Task: estimate the r2SCAN+rVV10 result for one He atom on free-standing monolayer 1H-WS2 with two S vacancies, one in each face and as close as they can be (at the transition state for passing through) (remark: bonds of the sheet break open; within the noise).
Answer: real wavenumber along the path with the sheet held still 61 cm-1